Simulation summary

According to HSE, Lu3S4 (C2/m) has a density of states within about 0.4 eV of the Fermi energy of 0.198 states/eV per atom. According to r²SCAN, the titanium zirconium molybdenum carbide Ti4ZrMo3C4 (R3m) has a density of states within about 0.4 eV of the Fermi energy of 0.801 states/eV per atom. At the LDA level, intermetallic Ta4Nb3 (P6/mmm) shows a density of states within about 0.4 eV of the Fermi energy of 0.958 states/eV per atom. At the LDA level, intermetallic Ti6HfNb2In3 (Cmmm) ((001) in-plane biaxial strain of -2.4%) shows a density of states within about 0.4 eV of the Fermi energy of 1.173 states/eV per atom. At the HSE level, HfTi2V6Mn3 (Immm) (-2.4% biaxial strain in the (001) plane) shows a density of states within about 0.4 eV of the Fermi energy of 0.650 states/eV per atom, an energy relative to the unstrained structure of 19.66 meV/atom and a direction-averaged in-plane stress σ_ip (positive for tension) of -9.986 GPa. According to HSE, intermetallic TaNbV (Imma) has a density of states within about 0.4 eV of the Fermi energy of 0.759 states/eV per atom, an isotropic shear modulus μ (Hill approximation) of 57.62 GPa, an aggregate Young's modulus Y (VRH) of 158.2 GPa, a highest phonon frequency at q = 0 for the cell used in the calculation of 358.8 cm^-1, an enthalpy of mixing ΔH_mix from the Fd-3m end members TaV2 and TaNb2 of 26.84 meV/atom and a Poisson's ratio (Hill) of 0.373. According to r2SCAN+SOC, intermetallic HgAl2 (Fm-3m) has a density of states within about 0.4 eV of the Fermi energy of 0.235 states/eV per atom. At the TPSS level, ScNi6P4 (P-6m2) shows a density of states within about 0.4 eV of the Fermi energy of 0.525 states/eV per atom. At the HSEsol level, anti-rutile dititanium nitride shows a density of states within about 0.4 eV of the Fermi energy of 0.339 states/eV per atom. At the GGA-PBEsol level, Ni5AuSn6 (R-3) (-2.25% biaxial strain in the (0001) plane) shows a density of states within about 0.4 eV of the Fermi energy of 0.471 states/eV per atom, an energy relative to the unstrained structure of 10.18 meV/atom and a direction-averaged in-plane stress σ_ip (positive for tension) of -3.980 GPa. According to r²SCAN, As3Bi4Ga2In5 (R3m) has a density of states within about 0.4 eV of the Fermi energy of 0.106 states/eV per atom. At the GFN1-xTB (tight binding) level, C6NbSi5 (P3m1) shows a density of states within about 0.4 eV of the Fermi energy of 0.306 states/eV per atom. According to GGA-PBEsol, CaFeOS (Cmc21) (on the lattice of CaCoOS) has a density of states within about 0.4 eV of the Fermi energy of 0.590 states/eV per atom, a highest phonon frequency at q = 0 for the cell used in the calculation of 577.5 cm^-1 and a largest local spin magnetic moment μ_spin of 2.531 Bohr magnetons. According to BEEF-vdW, the magnesium cadmium palladium silicide Mg3CdPd6Si2 (R3m) has a density of states within about 0.4 eV of the Fermi energy of 0.289 states/eV per atom. According to MS1, MoSSe (Pnma) has a density of states within about 0.4 eV of the Fermi energy of 0.372 states/eV per atom. At the HSE level, pyrite-type platinum dibismuthide (Pa-3) shows a density of states within about 0.4 eV of the Fermi energy of 0.279 states/eV per atom. According to AM05, intermetallic Pt4Pd6LiNi (I4/mmm) has a density of states within about 0.4 eV of the Fermi energy of 1.422 states/eV per atom, a spin polarisation near the Fermi level of -11.61 % and a largest local spin magnetic moment μ_spin of 0.754 Bohr magnetons. According to optB86b-vdW, the calcium cobalt silver germanide CaCoAgGe2 (F222) has a density of states within about 0.4 eV of the Fermi energy of 0.683 states/eV per atom, a spin polarisation near the Fermi level of -21.22 % and a largest local spin magnetic moment μ_spin of 0.852 Bohr magnetons. According to GGA-PBEsol, intermetallic SrPd5 (P6/mmm) has a density of states within about 0.4 eV of the Fermi energy of 0.843 states/eV per atom and a highest phonon frequency at q = 0 for the cell used in the calculation of 255.3 cm^-1. According to HSE12s, intermetallic ScZrRuPt (I-4m2) has a density of states within about 0.4 eV of the Fermi energy of 0.525 states/eV per atom. At the r²SCAN level, 3R-niobium(IV) sulfide shows a density of states within about 0.4 eV of the Fermi energy of 0.702 states/eV per atom. At the HSE level, intermetallic Y3PdAg2 (P4/mmm) shows a density of states within about 0.4 eV of the Fermi energy of 0.579 states/eV per atom. At the r²SCAN level, the tantalum zirconium titanium nitride TaZr3Ti2N6 (P-3m1) shows a density of states within about 0.4 eV of the Fermi energy of 0.383 states/eV per atom. At the GGA-PBEsol level, intermetallic AlSn3Cu2 (Fmm2) shows a density of states within about 0.4 eV of the Fermi energy of 0.377 states/eV per atom, a highest phonon frequency at q = 0 for the cell used in the calculation of 184.4 cm^-1 and an enthalpy of mixing ΔH_mix from the I4/mcm end members Al2Cu and Sn2Cu of 54.33 meV/atom.